DFT results

HSE predicts that V_O–2F complex near the interface of m-HfO₂(001) on a-SiO₂ (located in the monoclinic-phase HfO₂, 5.9 Å off interface #1) (remark: one site in one model; its depth differs with its charge) has a net spin moment of the cell at charge +1 of 1 Bohr magnetons and a largest Hirshfeld atomic magnetic moment, on O, in charge state +1 of 0.83 Bohr magnetons.
rev-vdW-DF2 on r²SCAN+rVV10 geometries predicts that one Cl atom on free-standing monolayer h-BN, four-atom hole around one B (that B and its three neighbours removed) (at the penetration transition state) (remark: bonds of the sheet break open) has a net spin magnetisation of 1 Bohr magnetons.
HSE predicts that oxygen vacancy (V_O) in the vicinity of the Al₂O₃/Si(001) interface (1.0 Å on the Al₂O₃ side of interface 2, the lower Si(001)/Al₂O₃ interface, site bonded to 2 Al, 1 Si) (remark: one site in one model) has a net spin moment of the cell at charge +2 of 0.00 Bohr magnetons and a shortest Si–Al separation across the vacancy, charge state +2 of 3.23 Å.
HSE predicts that interstitial oxygen close to the interface between Al₂O₃ and GaN(0001) (5.4 Å into the GaN from interface 2, the N face, (000-1), of GaN against Al2O3, bonded to 4 Ga at charge +2, bonded to 2 Ga + 1 N at charge 0) (remark: one site in one model; the defect moves or rebonds away from this site) has a net spin moment of the cell at charge +1 of 1 Bohr magnetons, a shortest interatomic distance from the O atom to a bonded neighbour, Ga, charge state +1 of 2.001 Å, an IAO partial charge on O (charge state +1) of -0.70 e and a largest Hirshfeld atomic magnetic moment, on N, in charge state +1 of 0.53 Bohr magnetons.